First-principles data

YScCTe in P-6m2, on the lattice of YScCSe by DFT-PBEsol → average nearest-neighbor distance ⟨d$_{NN}$⟩ 2.502 Å, mean distance between the tellurium site and the 6 closest atoms 2.873 Å
rutile O$_2$Sn, shear strain of +4.5% between the [001] and [110] directions by DFT (r2SCAN) → average nearest-neighbor distance ⟨d$_{NN}$⟩ 2.053 Å, smallest first-neighbour distance of oxygen 2.045 Å, maximum distance from O to its first-shell neighbors 2.096 Å
W3Se4Te2 in P-3m1, on the lattice of Zr3Se4Te2 by r2SCAN+rVV10 → average nearest-neighbor distance ⟨d$_{NN}$⟩ 2.659 Å, mean distance between the tungsten site and the 6 closest atoms 2.681 Å
chalcopyrite CuGaS$_2$ by DFT (r2SCAN) → average nearest-neighbor distance ⟨d$_{NN}$⟩ 2.294 Å, unit cell dimension a 5.320 Å, c-axis lattice parameter 10.51 Å; vs experiment: a = 5.36 Å (298 K)
zinc indium tin nitride ZnIn$_2$SnN$_4$ in No. 82, shear strain of +6.75% between the [100] and [001] directions by DFT (r2SCAN) → average nearest-neighbor distance ⟨d$_{NN}$⟩ 2.078 Å, smallest first-neighbour distance of zinc 2.035 Å, maximum distance from Zn to its first-shell neighbors 2.086 Å
Na2HgCl3I in P1, on the lattice of Ag2HgCl3I by DFT (r2SCAN) → average nearest-neighbor distance ⟨d$_{NN}$⟩ 2.591 Å, mean distance between the sodium site and the 4 closest atoms 2.747 Å
BCo$_2$GeLu in No. 107, same cell size and shape as LaCo$_2$BGe by DFT (r2SCAN) → average nearest-neighbor distance ⟨d$_{NN}$⟩ 2.269 Å, mean distance between the lutetium site and the 12 closest atoms 3.038 Å
CoLi$_2$O$_2$S$_2$Sr$_2$ in No. 139, +1.5% strain along the [001] axis, no transverse cell relaxation by DFT-PBEsol → average nearest-neighbor distance ⟨d$_{NN}$⟩ 2.287 Å, smallest first-neighbour distance of oxygen 1.906 Å, maximum distance from O to its first-shell neighbors 1.906 Å
Pd5In in P-6m2, on the lattice of Ag5In by DFT (r2SCAN) → average nearest-neighbor distance ⟨d$_{NN}$⟩ 2.896 Å, mean distance between the palladium site and the 12 closest atoms 2.970 Å
1T-HfS$_2$, +1.5% strain along the [11$\bar{2}$0] axis, no transverse cell relaxation by r2SCAN+D3(BJ) → average nearest-neighbor distance ⟨d$_{NN}$⟩ 2.533 Å, smallest first-neighbour distance of sulfur 2.533 Å, maximum distance from S to its first-shell neighbors 2.545 Å
LaOsSi3 in I4mm, on the lattice of LaFeSi3 by DFT (r2SCAN) → average nearest-neighbor distance ⟨d$_{NN}$⟩ 2.479 Å, mean distance between the osmium site and the 5 closest atoms 2.340 Å
CSi$_2$ in No. 119, same cell size and shape as Ge$_2$C by DFT (r2SCAN) → average nearest-neighbor distance ⟨d$_{NN}$⟩ 2.097 Å, mean first-shell distance ⟨R⟩ for the Si site 2.146 Å